- Ni8Si (I4/mmm), neutral Ni vacancy (next to 11 Ni and 1 Si), 27-atom cell, Ni-rich: r2SCAN meta-GGA E_f 1.74 eV